ordered Sn0.5Ge0.5Bi2Se4 in Cm, 2D form, 2-layer stack | r²SCAN+D3(BJ) (remark: doubtful: the k-mesh, or the interpolation on it, may be too coarse) | work function 5.7 eV